When the 197Au Mössbauer parameters of Ag1 Au1 Ba6 Pt1 (P-31c, no. 163) is calculated with r²SCAN, the Au Mössbauer ΔEQ is -0.05 mm/s.